DFT results

Within r²SCAN, against HSE06's band edges, a hydrogen interstitial (H(i)) in cubic spinel zinc germanate is found to have a formation energy of interstitial H⁺ with the Fermi level at the valence band maximum (H2 gas reference) of -1.36 eV. Within r²SCAN, against HSE06's band edges, a hydrogen interstitial (H(i)) in La4Er2O9 (space group C2/m) is found to have a formation energy of interstitial H⁺ with the Fermi level at the valence band maximum (H2 gas reference) of -2.02 eV. Within r²SCAN, against HSE06's band edges, a hydrogen interstitial (H(i)) in Be2Si2C3 (space group P-4m2) is found to have a formation energy of interstitial H⁺ with the Fermi level at the valence band maximum (H2 gas reference) of 0.57 eV.